RPBE run on orthorhombic ZrSnSe4 (Imma), (110) surface plane, 8.2 Å thick (remark: doubtful: it includes the strain energy of another functional's geometry) finished: surface energy = 0.19 J/m2
MS2 run on hexagonal ScAl2N3 (P63mc), C_N defect (next to 3 Al and 1 Sc), doped with 16.7% carbon finished: theoretical widest gap near the Fermi level = 1.678 eV, theoretical gap between filled and empty levels = 0.000 eV